AuSbS2 [Pm] was studied in rev-vdW-DF2, where its volume per atom equals 26.4 Å^3/atom.